r²SCAN run on AlSeF₇ in Cc finished: cell volume per atom = 14.3 Å³/atom
r²SCAN run on NbCu₄ in I4/m finished: E_form = 0.12 eV per atom